Q: What does r2SCAN meta-GGA give for LaAuIn₆ (#123)?
A: The nearest-neighbour spacing d(In–In) is 2.69 angstrom, the dNN(Au–In) is 2.87 angstrom and the dNN(La–In) is 3.72 angstrom.

Q: What does r2SCAN meta-GGA give for Mg₂Ag₂Ga (#12)?
A: The lightness (L*) is 88, the CIE a* is -1, the CIELAB b* is 0.00 and the CIELAB chroma C* is 1.

Task: estimate the r2SCAN meta-GGA result for HfRh₅Zn₄ (#123).
Answer: average volume per atom 14 Å³ per atom

Task: estimate the r2SCAN meta-GGA result for NaPa2UO8 (F222).
Answer: Vzz(Na) -0.032 ×10²¹ V/m², Na quadrupolar asymmetry parameter ηQ 0.04, Na NQCC (absolute value) 0.081 MHz and frequency of the uppermost Na NQR line 0.041 MHz

Task: estimate the r2SCAN meta-GGA result for Y₃PtIn₃Si₂ (#189).
Answer: formation energy from the elements -0.8 eV/atom

Q: What does r2SCAN meta-GGA give for Zr₃S₄ (#65)?
A: The 4d-projected electron count per Zr site in the occupied bands is 3.0, the 3p-projected electron count per S site in the occupied bands is 4.6 and the centre of gravity of the occupied S 3p states with respect to the Fermi energy is -5.06 eV.

Q: What does r2SCAN+U give for Sr₂Pb₂CuFeO₆ (#26)?
A: The density-of-states mass of conduction electrons is 1.2 m0, the Nc at room temperature is 3.4e+19 cm⁻³, the E(next same-spin CB) − E(lowest CB) is 0.06 eV, the effective mass of a hole (m*h) is 0.70 m0, the mh* (DOS) is 1.5 m0 and the effective valence band density of states (300 K) is 4.4e+19 cm⁻³.

Q: What does r2SCAN meta-GGA give for CaLaPd₄Al₂ (#187)?
A: The 3p-projected electron count per Al site in the occupied bands is 2.2 and the centre of gravity of the occupied Al 3p states with respect to the Fermi energy is -2.87 eV.

Task: estimate the r2SCAN+rVV10 result for RbPdHCl₆ (#2).
Answer: effective mass of electrons 1.90 m0

Task: estimate the r2SCAN meta-GGA result for Y₃Pd₂Au (#11).
Answer: modulus of elasticity in shear 27.8 GPa, Young's modulus (Y) 75.5 GPa, negative ratio of transverse to axial strain 0.36, mass per unit volume 8.20 g/cm³, bulk modulus B 89.2 GPa and AU 0.24

Task: estimate the r2SCAN+rVV10 result for V4S9Br4 (P4/nmm).
Answer: largest local spin moment inside an integration sphere 1.28 μB, average spin splitting within 1 eV below the valence band maximum 0.006 eV, average spin splitting in the lowest 1 eV of unoccupied states 0.008 eV and relative energy of the lowest-lying non-altermagnetic spin structure (lowest altermagnet taken as zero) 0.2 meV per magnetic atom

Task: estimate the r2SCAN+rVV10 result for C₁₀H₁₀FNO₃S (#2).
Answer: splitting of the top two valence bands 0.00 eV

Task: estimate the r2SCAN meta-GGA result for HoPdGe (#59).
Answer: 4p-projected electron count per Ge site in the occupied bands 3.1 and centre of gravity of the occupied Ge 4p states with respect to the Fermi energy -3.02 eV

Q: What does r2SCAN meta-GGA give for Ti4N3 (I4/mmm)?
A: The stiffness matrix element C11 is 368 GPa, the stiffness matrix element C12 is 243 GPa, the stiffness matrix element C13 is 140 GPa, the stiffness matrix element C33 is 440 GPa, the stiffness matrix element C44 is 147 GPa and the stiffness matrix element C66 is 90.9 GPa.

Q: What does r2SCAN+rVV10 give for Bi(NO3)3 (P21/c)?
A: The bandgap pressure coefficient αP is -29.1 meV/GPa, the calculated band gap volume deformation potential is 0.62 eV, the calculated change in the smallest direct energy gap per unit volumetric strain is 0.60 eV and the bulk modulus B is 21.3 GPa.

Q: What does r2SCAN+rVV10 give for K₂EuP₂S₇ (#5)?
A: The average volume per atom is 26 Å³ per atom.

Q: What does r2SCAN meta-GGA give for AgScTe₂O₈ (#65)?
A: The average Ag Bader charge is 0.83 e, the average Sc Bader charge is 2.17 e, the average Te Bader charge is 3.30 e and the average O Bader charge is -1.20 e.

Task: estimate the r2SCAN meta-GGA result for U₂Ti (#191).
Answer: Vzz(Ti) -1.88 ×10²¹ V/m², Ti quadrupolar asymmetry parameter ηQ 0.00, Ti NQCC (absolute value) 11.2 MHz and frequency of the uppermost Ti NQR line 2.40 MHz

Task: estimate the r2SCAN meta-GGA result for Ni2Pt6Au (C2/m).
Answer: Fermi-level DOS including spin-orbit effects 0.67 per eV per atom

Task: estimate the r2SCAN+rVV10 result for C₁₄H₁₄ClN₃O (#2).
Answer: Cl NQCC (absolute value) 8.07 MHz and frequency of the uppermost Cl NQR line 4.34 MHz

Task: estimate the r2SCAN meta-GGA result for La2Pd4AgAl3 (P-4m2).
Answer: product of resistivity and electron mean free path along the least favourable axis 27.5 ×10⁻¹⁶ Ω m²

Q: What does r2SCAN+rVV10 give for C₈H₁₁NO₂S (#2)?
A: The effective mass mn* for electrons 3° away from the a axis is 1.4 m0 and the me* at 17° from the (010) plane normal is 14 m0.

Task: estimate the r2SCAN meta-GGA result for CrTi₃S₆ (#163).
Answer: bulk-to-shear modulus ratio 1.19, speed of sound (longitudinal) 6.14 km s⁻¹, transverse sound velocity 3.87 km s⁻¹, average sound speed v_avg 4.26 km s⁻¹, θD 486 K and lower limit of lattice thermal conductivity 1.1 W m⁻¹ K⁻¹

Task: estimate the r2SCAN meta-GGA result for AgTaO₃ (#161).
Answer: average Bader volume of Ag 16.4 Å³, average Bader volume of Ta 8.8 Å³ and average Bader volume of O 11.8 Å³